First-principles data

Li2C6H2O4·2H2O (C2/m) by HISS → calculated electronic band gap at the HISS level 2.82 eV, calculated Eg^dir − Eg (HISS) 0.01 eV
CuSi2P3 (Cc) by HISS → calculated electronic band gap at the HISS level 1.26 eV, calculated Eg^dir − Eg (HISS) 0.00 eV
Sc2Cu3YS6 (Pnma) by HISS → calculated electronic band gap at the HISS level 2.81 eV, calculated Eg^dir − Eg (HISS) 0.13 eV
zinc-blende gallium nitride by HISS → calculated electronic band gap at the HISS level 3.86 eV, calculated Eg^dir − Eg (HISS) 0.00 eV; vs experimental value: band gap = 3.3 eV (zincblende, 0 K, direct)
GaSiP2ON5 (P1) by HISS → calculated electronic band gap at the HISS level 6.44 eV, calculated Eg^dir − Eg (HISS) 0.14 eV
ZnBeSi2N4 (I-4) by HISS → calculated electronic band gap at the HISS level 5.54 eV, calculated Eg^dir − Eg (HISS) 0.16 eV
BC2N (R3m) by HISS → calculated electronic band gap at the HISS level 5.79 eV, calculated Eg^dir − Eg (HISS) 2.36 eV; vs experimental value: BC2N (phase not stated): band gap = 2.0 eV
GaHgAsBr2 (Fddd) by HISS → calculated electronic band gap at the HISS level 2.76 eV, calculated Eg^dir − Eg (HISS) 0.01 eV
Al2ZnSiN4 (Pmn21) by HISS → calculated electronic band gap at the HISS level 6.17 eV, calculated Eg^dir − Eg (HISS) 0.14 eV
AlBe2CuS4 (I-4) by HISS → calculated electronic band gap at the HISS level 3.93 eV, calculated Eg^dir − Eg (HISS) 0.00 eV
ZnAl3GeN5 (P21) by HISS → calculated electronic band gap at the HISS level 5.46 eV, calculated Eg^dir − Eg (HISS) 0.01 eV
SnAl2ZnN4 (I-42m) by HISS → calculated electronic band gap at the HISS level 3.71 eV, calculated Eg^dir − Eg (HISS) 0.00 eV
ZnBe2N2 (R-3m) by HISS → calculated electronic band gap at the HISS level 2.18 eV, calculated Eg^dir − Eg (HISS) 1.42 eV
orthorhombic zinc germanium nitride (Pna21) by HISS → calculated electronic band gap at the HISS level 4.11 eV, calculated Eg^dir − Eg (HISS) 0.00 eV; vs experimental value: band gap = 3.2 eV
wurtzite cadmium sulphide by HISS → calculated electronic band gap at the HISS level 2.70 eV, calculated Eg^dir − Eg (HISS) 0.00 eV; vs experimental value: band gap = 2.42 eV (wurtzite, at Γ)
w-boron arsenide by HISS → calculated electronic band gap at the HISS level 2.08 eV, calculated Eg^dir − Eg (HISS) 1.36 eV; vs experimental value: BAs (cubic, F-43m): band gap = 1.81 eV